Calculated properties

formula, space group, system, functional, remark, result
ZnNiCoZr, F-43m, -0.5% uniaxial strain along [111], PET-OMat-S (machine-learned potential), -, lowest ω_opt(Γ) (< 0 if imaginary) 154.2 cm-1
Al2Te3 (aluminum telluride), R-3m, -, LDA, -, atomic volume 26.1 Å³ per atom
pyrochlore Zr2Lu2O7, Fd-3m, -, HSE06, -, atomic volume 12.8 Å³ per atom
Zn2Cd3MgS6, P3m1, -, PET-MAD-S 1.6 (machine-learned potential), -, atomic volume 22.9 Å³ per atom
AuPd2Mg, C2/m, -, EAM (force field), -, highest Gamma-point phonon wavenumber of the calculated cell 339.7 cm-1
Sn4Sr, I4/mmm, -, HSE06, -, lowest ω_opt(Γ) (< 0 if imaginary) 35.02 cm-1
Sn2HfGeO8, Cmm2, -, r2SCAN, -, ΔE_f -2.28 eV atom⁻¹
ordered CdS0.25Se0.5Te0.25, I-42m, -, PBEsol, -, incompressibility 51 GPa
Cu2CdSnSTe3, Cm, at 1.5 GPa, PBEsol, -, DOS within ~0.2 eV of E_F 0.045 states/eV per atom
MgAg2PbSe4, I-42m, -, r2SCAN, without LO-TO splitting, maximum zone-center phonon frequency (no LO-TO splitting) 281 cm-1
HfTiSi2S8, I-4m2, -, PBEsol, -, calculated smallest valence-to-conduction band gap at the same k-point 1.134 eV
AuAsO4, I-4, -, PBEsol, -, atomic volume 13.6 Å³ per atom